First-principles data

Compound, Case, Method, Remark, Base-10 logarithm of the forward reaction rate constant (s⁻¹) from the adsorbed complex at 300 °C, Base-10 logarithm of the forward reaction rate constant (s⁻¹) from the adsorbed complex at 400 °C
α-cristobalite SiO2(101) with 4.9 single silanols per nm², "reaction O-Si(SiCl3)Cl2* + H2O2 → O-Si(SiCl3)Cl(OOH)* + HCl (co-reactant's ligand exchange; following O-H* + Si2Cl6 → O-Si(SiCl3)Cl2* + HCl; the grafted Si is bonded to one O of the surface; SiCl3 = trichlorosilyl), 1.63 nm² cell", transition-state theory on HSE06-D3(BJ)//r2SCAN+rVV10 with a ωB97M-V cluster correction, r2SCAN+rVV10 missed its lab check on barriers, 4.2, 5.3